Simulation summary

Compound & Space group & Functional & E_form [eV atom⁻¹] & lab value \\
\hline
vanadia & P4mm & HSE06 hybrid DFT & -2.3 & V2O5 (Pmmn): formation enthalpy -2.2969 eV/atom (298 K) \\
Ag11CuV12F72 & P2/m & r2SCAN meta-GGA & -2.5 & - \\
CePt12 & I4/mmm & DFT (PBEsol) & -0.2 & - \\
CaCu2O3 & Pmmn & r2SCAN+U+rVV10 & -1.6 & - \\